Compound & Symmetry & measured & Theory & Electronic dielectric permittivity ε_el (r2SCAN meta-GGA) \\
\hline
xenotime ErPO4 & - & - & r2SCAN meta-GGA & 3.12 \\
Mg2Ga2Se5 & #164 & - & r2SCAN meta-GGA & 6.26 \\
Ag3Sn2Ge3P6 & #217 & - & r2SCAN meta-GGA & 21.67 \\
Zn2TeSe & #160 & - & r2SCAN meta-GGA & 7.24 \\
AgInSnS4 & #74 & - & r2SCAN meta-GGA & 7.45 \\
MgZn3Se4 & #121 & - & r2SCAN meta-GGA & 5.76 \\
xenotime-type LuPO4 & - & - & r2SCAN meta-GGA & 3.17 \\
pre-perovskite PbTiO3 & #87 & PbTiO3 (P4mm): electronic permittivity = 7 (300 K) & r2SCAN meta-GGA & 5.23 \\
Ag2HgGeTe2S2 & #5 & - & r2SCAN meta-GGA & 9.74 \\
RbLiS2O7 & P-1 & - & r2SCAN meta-GGA & 2.29 \\
powellite (CaMoO4) & - & - & r2SCAN meta-GGA & 3.75 \\
LuScN2 & #166 & - & r2SCAN meta-GGA & 10.66 \\
chalcopyrite ZnSnP2 & - & electronic permittivity = 8.08 (chalcopyrite, 300 K) & r2SCAN meta-GGA & 10.56 \\
RbV3O8 & #11 & - & r2SCAN meta-GGA & 4.17 \\
SbAs3Te6 & #11 & - & r2SCAN meta-GGA & 24.86 \\
CaHfN2 & #166 & - & r2SCAN meta-GGA & 8.10 \\